{"formula": "a-InGaZnO (In:Ga:Zn = 1:3:6)", "case": "Ga atom (bonded to 4 O; 3.80 Å from the defect) at an O vacancy (charge +2; the missing O was bonded to 1 Ga and 3 Zn; nearest metals Zn at 2.0 Å, Zn at 2.5 Å, Zn at 2.7 Å, Ga at 2.8 Å and Ga at 3.1 Å)", "xc": "LAK on r2SCAN geometries", "remark": "such values missed their lab check; a learned potential made the glass; includes a lasting rearrangement of the glass", "⁷¹Ga quadrupolar coupling constant C_Q [MHz]": -15.0}